According to RPA@PBEsol, V3CrPt4 (No. 139) (remark: doubtful: it includes the strain energy of another functional's geometry) has an excess enthalpy over a mechanical mixture of P4/mmm VPt and P4/mmm CrPt of 1.965 meV per atom.

According to HISS, a neutral lithium-site vacancy in tavorite-type LiFeSO4F (32-atom cell) has a calculated E_gap (HOMO-LUMO) of 0.932 eV, a net spin magnetisation per cell of 1 μB and a largest atomic spin magnetic moment of 4.268 μB.